Calculated properties

With r²SCAN, we obtain for Y₃Ir₃Sn [Cmcm] a shear modulus G of 33 GPa and an E-modulus of 90 GPa. With r²SCAN, we obtain for Bi₁₄Mo₅O₃₆ [C2] a shear modulus G of 33 GPa and an E-modulus of 87 GPa. Calculations on Ti2Ga5Ge [P-4m2] with GGA-PBEsol yield a shear modulus G of 84 GPa and an E-modulus of 202 GPa. Calculations on Na6WO4(O2)2 [P21/m] with r²SCAN yield a shear modulus G of 15 GPa and an E-modulus of 40 GPa. Calculations on Cu3SbSe4 [I-42m] with r²SCAN+rVV10 yield a shear modulus G of 23 GPa and an E-modulus of 63 GPa. Measurements on Cu3SbSe4 (I-42m) find a shear modulus of 19 GPa (298 K) and a Young's modulus of 53 GPa (298 K). Calculations on CoNi [R3̄m] with r²SCAN yield a shear modulus G of 100 GPa and an E-modulus of 261 GPa. As measured, CoNi (fcc, Fm-3m) has a shear modulus of 69.6 GPa and a Young's modulus of 183.4 GPa (tensile test). Calculations on ZrSn₃O₈ [P2₁2₁2] with r²SCAN yield a shear modulus G of 84 GPa and an E-modulus of 219 GPa. With r²SCAN, we obtain for caustic potash [P2₁/c] a shear modulus G of 11 GPa and an E-modulus of 29 GPa. With r²SCAN+rVV10, we obtain for Cs₃Rb₃In₆Sb₄Te₈ [P1̄] a shear modulus G of 6 GPa and an E-modulus of 16 GPa. Calculations on PbSn7Te8 [Fm-3m] with r²SCAN+rVV10 yield a shear modulus G of 31 GPa and an E-modulus of 76 GPa. With r²SCAN+rVV10, we obtain for RbPt₂IrSe₆ [P3̄1m] a shear modulus G of 17 GPa and an E-modulus of 43 GPa. Calculations on CrZrO₅ [Pnma] with r²SCAN yield a shear modulus G of 30 GPa and an E-modulus of 81 GPa. With r²SCAN, we obtain for Y2PtGe6 [Cmce] a shear modulus G of 66 GPa and an E-modulus of 162 GPa. Calculations on SrY2PO2N3 [Fmm2] with r²SCAN yield a shear modulus G of 104 GPa and an E-modulus of 256 GPa. With r²SCAN, we obtain for WIr₆ [P6₃/m] a shear modulus G of 157 GPa and an E-modulus of 414 GPa. Calculations on Mg3Ni3Al2 [P4/mmm] with r²SCAN yield a shear modulus G of 49 GPa and an E-modulus of 123 GPa. With r²SCAN+rVV10, we obtain for zirconium chloride [P2₁2₁2] a shear modulus G of 8 GPa and an E-modulus of 21 GPa. With r²SCAN+rVV10, we obtain for Hg4CdTe5 [P21] a shear modulus G of 7 GPa and an E-modulus of 19 GPa. When Hg0.8Cd0.2Te (alloy, F-43m) is measured, the Young's modulus is 48.1 GPa (single crystal, (111) face, Bridgman-grown). With r²SCAN, we obtain for Ta₃Ni₁₁Te₂ [I4/mmm] a shear modulus G of 45 GPa and an E-modulus of 112 GPa. Calculations on Pt4CuAl [P2/m] with r²SCAN yield a shear modulus G of 75 GPa and an E-modulus of 202 GPa. Calculations on Pt₃Ge [Cmcm] with r²SCAN yield a shear modulus G of 47 GPa and an E-modulus of 132 GPa. With r²SCAN+U, we obtain for MgNi2O3 [P4/mmm] a shear modulus G of 119 GPa and an E-modulus of 296 GPa. With r²SCAN, we obtain for K₃Si₂C₁₂ [P3̄m1] a shear modulus G of 56 GPa and an E-modulus of 137 GPa. Calculations on Ca₃Al₂Hf₂SiO₁₂ [I4̄2d] with r²SCAN yield a shear modulus G of 80 GPa and an E-modulus of 202 GPa.